Calculated properties

RuAl(110)/SnSe monolayer junction
functional: r2SCAN+rVV10 with HSE06 band edges
remark: the sheet didn't stay whole; this method failed a lab check: a barrier's change between two contacts, against spectra
n-type Schottky barrier: 0.638 eV
p-type Schottky barrier: 0.907 eV

Cr(110)/La$_{2}$SiO$_{5}$($\bar{1}$01) interface
functional: r2SCAN+rVV10 with HSE06 band edges
n-type Schottky barrier: 2.05 eV